Computed values

amorphous 5:1:6 indium-gallium-zinc oxide, Zn atom (with a share of the trapped electrons; neighbours O at 1.98, 2.00 and 2.00 Å; nearest metal Zn at 2.58 Å; 1.64 Å from the defect) at an O vacancy (charge 0; the missing O was bonded to 4 Zn; nearest metals Zn at 1.6 Å, Zn at 1.6 Å, Zn at 1.7 Å, Zn at 2.1 Å and Ga at 3.5 Å) | LAK ΔSCF on r2SCAN geometries (remark: not checked against measurements; a learned potential made the glass) | Zn 2p binding energy relative to the average for zinc in the defect-free film -0.04 eV
a-GaZnO (Ga:Zn = 1:5), Zn atom (neighbours O at 1.91, 1.95 and 1.99 Å; H at 1.78 Å; nearest metal Zn at 2.88 Å; 1.78 Å from the defect) at an O vacancy holding one H (charge +1; as H on metal; the missing O was bonded to 4 Zn; nearest metals Zn at 1.6 Å, Zn at 2.0 Å, Zn at 2.1 Å, Zn at 2.9 Å and Zn at 3.5 Å) | HSE06 ΔSCF on r2SCAN geometries (remark: not checked against measurements; a learned potential made the glass; without the cell's charged background, about 0.2 eV higher per unit of positive charge) | Zn 2p binding energy relative to the average for zinc in the defect-free film 0.24 eV
amorphous In-Ga-Zn oxide (In:Ga:Zn = 3:1:1), Zn atom (neighbours O at 1.92, 1.96, 2.06, 2.23 and 2.23 Å; nearest metal Ga at 2.92 Å), defect-free, quenched sample 7 | LAK ΔSCF on r2SCAN geometries (remark: not checked against measurements; a learned potential made the glass) | Zn 2p binding energy relative to the average for zinc in the defect-free film 0.30 eV
a-InZnO (In:Zn = 1:2), Zn atom (with a share of the trapped electrons; neighbours O at 2.00, 2.00 and 2.15 Å; nearest metal Zn at 2.35 Å; 3.92 Å from the defect) at interstitial H (charge -1; as a hydroxyl; nearest metals Zn at 2.2 Å, In at 2.5 Å, Zn at 2.5 Å, Zn at 2.6 Å and Zn at 2.7 Å) | LAK ΔSCF on r2SCAN geometries (remark: not checked against measurements; a learned potential made the glass; it may ionize in a larger cell; metals trap two of the electrons, and in HSE06 such forms are almost never as stable as charge +1; includes a lasting rearrangement of the glass; without the cell's charged background, about 0.2 eV higher per unit of positive charge) | Zn 2p binding energy relative to the average for zinc in the defect-free film 0.10 eV
amorphous In-Ga-Zn oxide (In:Ga:Zn = 1:3:6), Zn atom (neighbours O at 2.00, 2.04 and 2.10 Å; H at 1.64 Å; nearest metal Zn at 2.62 Å; 1.64 Å from the defect) at interstitial H (charge -1; as H on metal; nearest metals Zn at 1.6 Å, Zn at 1.7 Å, Zn at 2.9 Å, Zn at 3.1 Å and Zn at 3.2 Å) | LAK ΔSCF on r2SCAN geometries (remark: not checked against measurements; a learned potential made the glass; usually not the lowest form at this charge; includes a lasting rearrangement of the glass; without the cell's charged background, about 0.2 eV higher per unit of positive charge) | Zn 2p binding energy relative to the average for zinc in the defect-free film 0.79 eV
amorphous 1:1:4 indium-gallium-zinc oxide, Zn atom (neighbours O at 1.93, 1.94 and 2.05 Å; H at 1.86 Å; nearest metal Zn at 2.91 Å; 1.86 Å from the defect) at an O vacancy holding one H (charge +1; as H on metal; the missing O was bonded to 2 In and 2 Zn; nearest metals In at 1.9 Å, Zn at 2.0 Å, Zn at 2.2 Å, In at 3.0 Å and Ga at 3.0 Å) | LAK ΔSCF on r2SCAN geometries (remark: not checked against measurements; a learned potential made the glass; without the cell's charged background, about 0.2 eV higher per unit of positive charge) | Zn 2p binding energy relative to the average for zinc in the defect-free film 0.80 eV
amorphous In-Zn oxide (In:Zn = 1:1), Zn atom (neighbours O at 1.91, 1.94, 2.16 and 2.26 Å; nearest metal Zn at 2.87 Å; 1.75 Å from the defect) at an O vacancy (charge +2; the missing O was bonded to 3 In and 1 Zn; nearest metals Zn at 1.8 Å, In at 2.5 Å, In at 2.7 Å, In at 2.7 Å and Zn at 3.0 Å) | r2SCAN ΔSCF (remark: not checked against measurements; a learned potential made the glass; includes a lasting rearrangement of the glass; without the cell's charged background, about 0.2 eV higher per unit of positive charge) | Zn 2p binding energy relative to the average for zinc in the defect-free film 1.08 eV
amorphous form of InGaZnO₄, Zn atom (with a share of the trapped electrons; neighbours O at 1.99, 2.00 and 2.02 Å; nearest metal Ga at 2.44 Å; 1.86 Å from the defect) at an O vacancy with one H 3.4 Å away (charge -1; as H on metal; the missing O was bonded to 3 In and 1 Ga; the metals nearest to the vacant site are Ga at 1.5 Å, Zn at 1.9 Å, Ga at 2.2 Å, Zn at 3.2 Å and Ga at 3.3 Å) | HSE06 ΔSCF on r2SCAN geometries (remark: not checked against measurements; a learned potential made the glass; metals trap two of the electrons, and in HSE06 such forms are almost never as stable as charge +1; without the cell's charged background, about 0.2 eV higher per unit of positive charge) | Zn 2p binding energy relative to the average for zinc in the defect-free film -0.47 eV
amorphous 3:2:1 indium-gallium-zinc oxide, Zn atom (neighbours O at 2.01, 2.02, 2.04, 2.15 and 2.22 Å; nearest metal Ga at 2.96 Å; 3.84 Å from the defect) at an O vacancy (charge +2; the missing O was bonded to 1 In and 2 Ga; nearest metals Ga at 1.7 Å, In at 2.3 Å, Ga at 2.9 Å, Ga at 3.0 Å and In at 3.5 Å) | LAK ΔSCF on r2SCAN geometries (remark: not checked against measurements; a learned potential made the glass; without the cell's charged background, about 0.2 eV higher per unit of positive charge) | Zn 2p binding energy relative to the average for zinc in the defect-free film 0.18 eV
a-InZnO (In:Zn = 1:3), Zn atom (neighbours O at 1.93, 1.99 and 1.99 Å; H at 1.66 Å; nearest metal Zn at 2.82 Å; 1.66 Å from the defect) at an O vacancy holding one H (charge -1; as H on metal; the missing O was bonded to 1 In and 3 Zn; nearest metals In at 1.5 Å, Zn at 1.8 Å, Zn at 1.9 Å, Zn at 2.2 Å and In at 3.3 Å) | HSE06 ΔSCF on r2SCAN geometries (remark: not checked against measurements; a learned potential made the glass; it may ionize in a larger cell; metals trap two of the electrons, and in HSE06 such forms are almost never as stable as charge +1; without the cell's charged background, about 0.2 eV higher per unit of positive charge) | Zn 2p binding energy relative to the average for zinc in the defect-free film 0.07 eV